First-principles data

crystal & symmetry & system & functional & remark & result \\
\hline
polar o-Hf$_{0.5}$Zr$_{0.5}$O$_{2}$ co-doped with cation-site Sc (3.12%) and anion-site H (1.56%) & - & 0 GPa, Zr$_{16}$Hf$_{15}$ScO$_{63}$H quasirandom supercell, single configuration, single domain, 1-axis on the long axis, 3-axis on the polarization vector as defined from cubic fluorite & r²SCAN+rVV10 & not checked against measurements & e33 piezoelectric coefficient -1.43 C/m2; e31 piezoelectric coefficient -1.53 C/m2; e32 piezoelectric coefficient -1.61 C/m2; e15 piezoelectric coefficient -0.24 C/m2; e24 piezoelectric coefficient 0.65 C/m2 \\
SiH$_{3}$CH$_{3}$ adsorbate on Co/Si-terminated CoSi(100) with a preadsorbed Me-amd density of 3.2 nm⁻² & - & 1.56 nm² cell, Me-amd: N,N'-dimethylacetamidinate & RPBE//rev-vdW-DF2 & the same calculation in rev-vdW-DF2 missed its lab check on clean surfaces; it may split as it lands; the layer has a lower arrangement that the search missed; the clean surface's cell may differ in width & shift in adsorption energy vs. the clean surface (positive if weaker) 1.34 eV \\
one adsorbed Au atom on an Ir(110) substrate & - & - & PBEsol & - & energy change upon incorporation by exchange with a surface atom 0.784 eV \\
solid C3H9BF3P (SMILES C[P+](C)(C)[B-](F)(F)F) & - & molecular crystal in the P21/m structure, primitive cell of 2 formula units & PBE0-D4//rev-vdW-DF2 & the same calculation in rev-vdW-DF2 missed its lab check on differences between like compounds & E$_{sub}$ (no ZPE or thermal corrections) 93.7 kJ/mol; enthalpy of sublimation at 298 K 87.0 kJ/mol; D4 contribution to ΔE$_{sub}$ (static) 56.3 kJ/mol \\
an extra Ag atom in amorphous SiOCN with 11% H & - & charge 0, mean over cells & r2SCAN & the glass is a bond-switching model & q$_{Bader}$(Ag) at the migration saddle 0.11 e; M$_{tot}$ (migration transition state) 1 μB; d$_{NN}$(Ag) at the migration transition state 2.32 Å; elastic strain energy of the glass network at the migration transition state 0.48 eV \\
α-quartz SiO2(10-10) with 7.6 vicinal silanols per nm² & - & etch step (*O)SiF3 + HCl(g) → *OH + SiClF3(g) (HCl breaking the last Si-O back bond; once the site has reacted with 2 HF), 1.31 nm² cell & transition-state theory on r²SCAN+rVV10 & this method missed its lab check on barriers; a higher saddle may lie on the way & common logarithm of the rate in s⁻¹ per empty site for crossing the barrier from the gas at 1 Torr and 25 °C -16.3; common logarithm of the rate in s⁻¹ per empty site for crossing the barrier from the gas at 1 Torr and 250 °C -8.6; common logarithm of the rate in s⁻¹ per empty site for crossing the barrier from the gas at 1 Torr and 600 °C -4.3; common logarithm of the rate coefficient in s⁻¹ for crossing the barrier from the adsorbed state at 25 °C -13.0; common logarithm of the rate coefficient in s⁻¹ for crossing the barrier from the adsorbed state at 250 °C -2.3; common logarithm of the rate coefficient in s⁻¹ for crossing the barrier from the adsorbed state at 600 °C 3.3 \\
initially bare monoclinic HfO2(-111), then modified (added HBr: 10.7 per nm²) & - & recoil ejection of H3O from the surface, kick along the outward normal to the group H3O as a whole, which has no covalent bonds to the surface and whose O lies 1.57 Å below the highest atom, 1.31 nm² cell at 0 K & RPBE on r²SCAN geometries & not checked against measurements; it's an ion on the surface but leaves neutral, so this includes moving an electron & frozen-geometry removal energy E$_{rem}$ of neutral H$_{3}$O 4.65 eV \\
Ru(0001)-(2×2) with 0.25 ML of O in hcp sites & - & Br atom (bonded to Ti, and to Ru of the surface) of intact adsorbed TiBr4, adsorbate coverage of 0.99 per nm² & r²SCAN+rVV10 & partly dissociated, with a bond stretched by over 18%; at best metastable, as a reacted form is lower; a bond of the surface opens & r(Br-Ti) 2.56 Å; d(Br–Ru_surf) 2.56 Å; height above the topmost non-hydrogen atom of the adsorbate-free surface 1.4 Å \\
O interstitial (O_i) near the interface, o-Hf$_{0.5}$Zr$_{0.5}$O$_{2}$(100) on a-Al$_{2}$O$_{3}$ & - & 0.6 Å into the orthorhombic Hf0.5Zr0.5O2 from interface 1, bonded to 1 Hf + 1 O + 1 Zr at charge 0, bonded to 2 Al + 1 Hf + 1 Zr at charge -2 & TASK & one site in one model; a metastable level in HSE06; the defect moves or rebonds away from this site; its depth differs with its charge; the same calculation in HSE06 missed its lab check & (-1/-2) charge transition level above the VBM of orthorhombic Hf$_{0.5}$Zr$_{0.5}$O$_{2}$ 1.33 eV \\
atomic H adsorbed on Si-terminated NiSi2(111) precovered with 6.9 I per nm² & - & 1.15 nm² cell & RPBE//rev-vdW-DF2 & the same calculation in rev-vdW-DF2 missed its lab check on clean surfaces & formation energy with H$_{2}$(g) as the reference state -0.13 eV; shift in adsorption energy vs. the clean surface (positive if weaker) 0.09 eV \\
interstitial oxygen in amorphous gallium zinc oxide (Ga:Zn = 1:2) & - & site whose relaxed q = 0 state is a peroxy group, bonds in Å: first O to Ga 1.89 and Zn 1.98, second O to Zn 1.96 and 1.98 & r2SCAN & a learned potential made the glass; not checked against measurements, and a related check on crystals missed; a single hole may be bound too weakly; one site in one model; includes a lasting rearrangement of the glass; a lower form of another sort isn't counted & trap depth E$_{c}$ − E$_{t}$ (1-/2-) 1.42 eV; trap level E$_{t}$ − E$_{v}$ (1-/2-) 0.27 eV \\
Mo$_{3}$Si (trimolybdenum silicide) & No. 223 & free-standing 0.64 nm diameter [110] nanowire, 15 atoms/cell, cell formula Mo$_{11}$Si$_{4}$ & r2SCAN & magnetic here, unlike the bulk, perhaps spuriously; functionals differ widely on its moments; its moments gain little, and may vanish with more k-points & density of states at the Fermi level 0.472 states/(eV atom) \\